Computed values

Task: estimate the PBEsol result for the (100) TiAlN surface (I-4m2) (4.2 Å slab).
Answer: density of states within about 0.2 eV of the Fermi level 0.822 states/eV per atom

Q: What does r²SCAN+D3(BJ)+SOC give for the (001) surface of LaPdIn2 (Cmcm) (18.7 Å film)?
A: The density of states within about 0.2 eV of the Fermi level is 0.553 states/eV per atom.

Q: What does PBEsol give for a (110)-oriented film of YMnAu4 (ca. 8 Å thick, outermost gold exchanged for silver)?
A: The density of states within about 0.2 eV of the Fermi level is 0.554 states/eV per atom and the largest spin moment on one atom is 4.089 μB.

Q: What does LDA give for the (11-20) Ti4GaGeN2 surface (P-6m2) (6.0 Å slab)?
A: The density of states within about 0.2 eV of the Fermi level is 0.630 states/eV per atom.

Q: What does PBEsol give for the (100) surface of Au2AgIn2 (Pmmn) (9.2 Å film)?
A: The density of states within about 0.2 eV of the Fermi level is 0.345 states/eV per atom.

Q: What does r2SCAN give for the (100) surface of FeNi6 (I4/mmm) (4.9 Å film)?
A: The density of states within about 0.2 eV of the Fermi level is 0.778 states/eV per atom, the spin polarisation near the Fermi level is -63.20 % and the largest spin moment on one atom is 3.130 μB.

Q: What does sX-LDA give for a (10-11)-oriented film of aluminum diboride (~10 Å thick)?
A: The density of states within about 0.2 eV of the Fermi level is 0.086 states/eV per atom.

Task: estimate the HSE12 result for a (110)-oriented film of LaNi3Zn2 (≈12-Å-thick layer with the outermost Ni substituted by Co, indices in the ordered crystal's lattice basis).
Answer: density of states within about 0.2 eV of the Fermi level 0.306 states/eV per atom, spin polarisation near the Fermi level -7.45 % and largest spin moment on one atom 1.891 μB

Q: What does LDA give for the (100) V6Mo surface (C2/m) (8.9 Å slab)?
A: The density of states within about 0.2 eV of the Fermi level is 1.395 states/eV per atom.

Task: estimate the r2SCAN result for the (110) Heusler NbCo2Al surface (Fm-3m) (6.3 Å slab).
Answer: density of states within about 0.2 eV of the Fermi level 0.616 states/eV per atom, spin polarisation near the Fermi level -16.35 % and largest spin moment on one atom 1.066 μB

Task: estimate the HSE06 result for the (11-20) TiVC2 surface (P63/mmc) (4.5 Å slab) (remark: doubtful: the cells may be in different spin or electronic states, so their differences needn't come from the stated change).
Answer: density of states within about 0.2 eV of the Fermi level 0.340 states/eV per atom

Task: estimate the LDA result for the (100) BaPdAlSi2 surface (I-4m2) (4.3 Å slab).
Answer: density of states within about 0.2 eV of the Fermi level 0.309 states/eV per atom

Task: estimate the mBEEF result for the (001) SrCa2Ir surface (Cmcm) (4.6 Å slab).
Answer: density of states within about 0.2 eV of the Fermi level 0.551 states/eV per atom

Task: estimate the r²SCAN+rVV10 result for HfZrCS (R3m).
Answer: density of states within about 0.2 eV of the Fermi level 0.094 states/eV per atom

Q: What does PBEsol give for the (100) NbPt3 surface (Pmmn) (6.8 Å slab)?
A: The density of states within about 0.2 eV of the Fermi level is 0.483 states/eV per atom.

Task: estimate the r2SCAN result for the (101) surface of Au2In (I4/mcm) (6.8 Å film).
Answer: density of states within about 0.2 eV of the Fermi level 0.248 states/eV per atom

Q: What does WC give for the (110) V3Mo2Rh surface (P4/mmm) (4.3 Å slab)?
A: The density of states within about 0.2 eV of the Fermi level is 1.382 states/eV per atom.

Q: What does HSE06 give for the (010) Fe3CoNi6 surface (P21/m) (4.0 Å slab)?
A: The density of states within about 0.2 eV of the Fermi level is 0.270 states/eV per atom, the spin polarisation near the Fermi level is -27.82 % and the largest spin moment on one atom is 3.449 μB.

Task: estimate the r2SCAN result for the (100) CeCu2Si2 surface (I4/mmm) (4.0 Å slab).
Answer: density of states within about 0.2 eV of the Fermi level 1.953 states/eV per atom

Q: What does HSE06 give for the (11-20) surface of La2Ni3Ge (P-6m2) (8.2 Å film)?
A: The density of states within about 0.2 eV of the Fermi level is 0.620 states/eV per atom.

Task: estimate the HSE06 result for the (001) surface of La2In (Pnma) (4.9 Å film).
Answer: density of states within about 0.2 eV of the Fermi level 0.917 states/eV per atom

Q: What does mBEEF give for the (010) Ba3Ag2Sn2 surface (C2/m) (9.9 Å slab)?
A: The density of states within about 0.2 eV of the Fermi level is 0.574 states/eV per atom.

Q: What does r²SCAN+SOC give for palladium silicide (Fm-3m)?
A: The density of states within about 0.2 eV of the Fermi level is 0.554 states/eV per atom and the mean Fermi velocity is 5.795 10⁵ m/s.

Q: What does PBEsol give for the (100) YPt2Cu2 surface (I4/mmm) (5.6 Å slab) (remark: doubtful)?
A: The density of states within about 0.2 eV of the Fermi level is 0.375 states/eV per atom.